## MnCuAl$_2$ [P4/mmm]
PBE results
electronic DOS in a window of about ±0.2 eV centered on the Fermi energy: 0.412 states/eV per atom
mean magnitude of the group velocity on the Fermi surface: 4.568 10⁵ m/s
spin polarisation of the electronic states near the Fermi level: -2.68 %
highest spin magnetic moment among all atomic sites: 2.216 Bohr magnetons

## LaZrBr$_2$, nanosheet, under an in-plane biaxial strain of +1.2%
LDA results
electronic DOS in a window of about ±0.2 eV centered on the Fermi energy: 1.220 states/eV per atom